formula  symmetry  case  theory  remark  result
rocksalt neptunium monosulfide  -  -  LDA  -  bulk modulus 119 GPa
monoclinic TiSnBr6  No. 12  cell parameters taken from SnZrBr6  PET-OMat-S+D3(BJ) (machine-learned potential)  -  Hill-averaged shear modulus G_H 7.44 GPa; polycrystalline Young's modulus (Hill) 18.45 GPa; Poisson's ratio (Voigt–Reuss–Hill average) 0.240
Pb2SnTiO6  P4mm  -  SevenNet-l3i5 (machine-learned potential)  -  ΔH_f -1.85 eV atom⁻¹
rhombohedral TmCsO2  No. 166  cell parameters taken from RbTmO2  PBEsol  -  C12 86.11 GPa; C13 74.17 GPa; C33 206.3 GPa; C44 42.04 GPa; maximum local spin moment 1.796 μ_B; Poisson's ratio (Voigt–Reuss–Hill average) 0.310
monoclinic HgAu2SiS3Se  No. 8  -  mBJ  -  hole eff. mass (directional harmonic avg.) 0.569 m_0; median of the optical transition energies 5.371 eV
Re3Pt12Cu  P4/mmm  +4.5% shear strain between [001] and [100]  HSE06  -  calculated E_g 0.00 eV
monoclinic PdB2F8  No. 12  -  r2SCAN+rVV10  doubtful: it relaxed to a cell whose proportions differ from the given one's by over 8%  cell volume per atom 11.5 Å3/atom
tetragonal Pd8Pt4TaZr3  No. 139  -  PBEsol  -  ΔH_f -0.80 eV atom⁻¹
trigonal GaCo3Fe2  No. 164  +3% biaxial strain parallel to (0001), zero out-of-plane strain  r²SCAN  -  total magnetic moment per atom 1.67 μB/atom
Pb2Mg3SnS6  P3m1  -  r²SCAN  doubtful: the gap is so narrow that the bands may be crossed or inverted  calculated E_g 0.11 eV
Ca2BiSbO6  R-3  -  HSE06  -  strong-absorption onset (α = 10 μm⁻¹) 4.258 eV; R(589 nm) 11.91 %; refractive index at 589 nm 2.054; Im(ñ) at 589 nm 0.000; refractive index at 193 nm 2.310; Im(ñ) at 193 nm 1.052
orthorhombic GaAl3Au2Rh4Mn2Ti4  No. 42  uniaxial strain ε = +3% along [010]  PBEsol  -  cell volume per atom 14.1 Å3/atom
tetragonal AlRh2Mn  No. 123  -  PBEsol  -  cell volume per atom 13.2 Å3/atom
trigonal Ti2RuO6  No. 149  -  HSE03  -  calculated E_g 0.00 eV
monoclinic GaB4AsSb4  No. 8  -  MACE-MPA-0 (machine-learned potential)  -  ΔH_f 0.30 eV atom⁻¹
monoclinic AlLaCaS4  No. 11  -  r²SCAN  -  cell volume per atom 23.6 Å3/atom
orthorhombic Zn3Mg3Ni4Sr2  No. 65  -  LAK  -  density of electronic states g(E) within roughly 0.4 eV on either side of the Fermi level 0.481 states/eV per atom
Zr4Ir2Co  R-3m  -2% biaxial strain in the (0001) plane  PBEsol  -  lattice constant a 4.444 Å; cell length c 22.78 Å; mass density 10.34 g/cc; average nearest-neighbor distance 2.734 Å; shortest Ir–neighbor distance in the first coordination shell 2.718 Å; longest Ir–neighbour distance in the first coordination sphere 2.845 Å
monoclinic AlGa2AsSe3  No. 8  -  PET-MAD-S 1.6 (machine-learned potential)  -  lowest zone-centre optic mode frequency (negative when imaginary) 51.90 cm-1
UAu2  P6/mmm  -  r²SCAN  not the ground state; doubtful: it relaxed to a cell whose proportions differ from the given one's by over 8%  total magnetic moment per atom 0.80 μB/atom
PSnF7  P-1  -  LDA  -  cell volume per atom 11.5 Å3/atom
monoclinic NiGe (nickel germanide)  No. 12  +1.5% biaxial strain parallel to (001), zero out-of-plane strain  r2SCAN+rVV10  -  calculated E_g 0.00 eV
tetragonal Ir2YP2  No. 129  -  r²SCAN  -  cell volume per atom 16.1 Å3/atom
orthorhombic ZnPb3SSe3  No. 38  -  HSE06  -  cell volume per atom 28.1 Å3/atom
Sc3PtCu2  P4/mmm  -  HSE06  -  cell volume per atom 17.5 Å3/atom
trigonal AlGa3SbAs3  No. 156  -  GFN1-xTB (tight binding)  -  C44 20.07 GPa; Poisson's ratio (Voigt–Reuss–Hill average) 0.305; estimated Vickers hardness (empirical correlation) 3.903 GPa; longitudinal wave velocity of the polycrystalline aggregate 4.332 km s⁻¹; polycrystalline transverse sound velocity 2.294 km s⁻¹; Debye temperature from elastic wave velocities 262.4 K
Cr2PdTe6  P-31m  +1% uniaxial strain along [11-20]  rev-vdW-DF2  -  mean transverse normal strain -0.390 %
L12 Pt3Co  -  uniaxial strain ε = -0.75% along [110]  MEAM (force field)  -  strain energy 0.552 meV/atom; applied uniaxial stress (σ > 0 for tension) -1.675 GPa
orthorhombic PbZrO3 (PZO)  No. 55  -  rev-vdW-DF2  doubtful  hole eff. mass (directional harmonic avg.) 0.652 m_0
tetragonal In2PdPtLa  No. 129  -  PET-OMat-S (machine-learned potential)  -  ΔH_f -0.72 eV atom⁻¹
rhombohedral Pd8PtLa3  No. 166  -  HSE06  -  calculated E_g 0.00 eV
tetragonal NiVBaP2  No. 119  ε_biax = +1% in the (001) plane  OFR2  -  total magnetic moment per atom 0.20 μB/atom